DFT results

* orthorhombic Ag2Cs4SbP (space group Amm2): r²SCAN+rVV10 n(Cs 5p) per atom summed over filled states 6.0, cesium 5p band centre (filled states only, valence band top at zero) -9.76 eV, n(Ag 4d) per atom summed over filled states 9.8, silver 4d band centre (filled states only, valence band top at zero) -4.11 eV, n(Sb 5s) per atom summed over filled states 1.7, antimony 5s band centre (filled states only, valence band top at zero) -8.15 eV
* monoclinic Al3Mg9Ca (space group C2/m): r2SCAN meta-GGA n(Al 3p) per atom summed over filled states 3.4, aluminum 3p band centre (filled states only, Fermi level at zero) -2.78 eV
* tetragonal FeNaF6 (space group P4_2nm): r²SCAN+U n(Fe 3d) per atom summed over filled states 5.4, iron 3d band centre (filled states only, valence band top at zero) -5.17 eV, n(F 2p) per atom summed over filled states 5.5, fluorine 2p band centre (filled states only, valence band top at zero) -1.59 eV
* monoclinic C2H8MnN10 (space group P2_1): r²SCAN+rVV10 n(Mn 3d) per atom summed over filled states 5.2, manganese 3d band centre (filled states only, valence band top at zero) -1.98 eV, n(C 2p) per atom summed over filled states 3.1, carbon 2p band centre (filled states only, valence band top at zero) -6.08 eV, n(N 2p) per atom summed over filled states 3.3, nitrogen 2p band centre (filled states only, valence band top at zero) -5.64 eV
* V8Ga (space group I4/mmm): r2SCAN meta-GGA n(V 3d) per atom summed over filled states 4.0, vanadium 3d band centre (filled states only, Fermi level at zero) -1.50 eV, n(Ga 4s) per atom summed over filled states 1.2, gallium 4s band centre (filled states only, Fermi level at zero) -7.10 eV, n(Ga 4p) per atom summed over filled states 2.7, gallium 4p band centre (filled states only, Fermi level at zero) -2.95 eV
* tetragonal Al2GaNb (space group I-4m2): r2SCAN meta-GGA n(Nb 4d) per atom summed over filled states 4.8, niobium 4d band centre (filled states only, Fermi level at zero) -2.40 eV, n(Ga 4s) per atom summed over filled states 0.9, gallium 4s band centre (filled states only, Fermi level at zero) -7.31 eV, n(Ga 4p) per atom summed over filled states 2.3, gallium 4p band centre (filled states only, Fermi level at zero) -3.89 eV
* tetragonal InAu5Sb (space group P4/mmm): r2SCAN meta-GGA n(Au 5d) per atom summed over filled states 9.7, gold 5d band centre (filled states only, Fermi level at zero) -4.66 eV, n(In 5s) per atom summed over filled states 1.4, indium 5s band centre (filled states only, Fermi level at zero) -6.16 eV, n(In 5p) per atom summed over filled states 2.4, indium 5p band centre (filled states only, Fermi level at zero) -4.32 eV
* MnTiV4O12 (space group C2): r²SCAN+U n(O 2p) per atom summed over filled states 4.8, oxygen 2p band centre (filled states only, valence band top at zero) -3.87 eV
* triclinic C8H11NO7 (space group P-1): r²SCAN+rVV10 n(N 2p) per atom summed over filled states 4.2, nitrogen 2p band centre (filled states only, valence band top at zero) -8.28 eV
* CdFeSn(PO4)3 (space group R3c): r²SCAN+U n(Cd 4d) per atom summed over filled states 10, cadmium 4d band centre (filled states only, valence band top at zero) -6.39 eV, n(Fe 3d) per atom summed over filled states 5.6, iron 3d band centre (filled states only, valence band top at zero) -5.66 eV, n(Sn 5s) per atom summed over filled states 0.6, tin 5s band centre (filled states only, valence band top at zero) -8.59 eV
* tetragonal CrGaPdO6 (space group P4_2nm): r2SCAN meta-GGA n(Cr 3d) per atom summed over filled states 3.9, chromium 3d band centre (filled states only, valence band top at zero) -3.52 eV, n(O 2p) per atom summed over filled states 4.8, oxygen 2p band centre (filled states only, valence band top at zero) -3.29 eV
* orthorhombic Au2Y3La (space group Pmc2_1): r2SCAN meta-GGA n(La 5d) per atom summed over filled states 2.4, lanthanum 5d band centre (filled states only, Fermi level at zero) -1.53 eV, n(La 4f) per atom summed over filled states 0.1, lanthanum 4f band centre (filled states only, Fermi level at zero) -1.55 eV, n(Y 4d) per atom summed over filled states 2.1, yttrium 4d band centre (filled states only, Fermi level at zero) -1.63 eV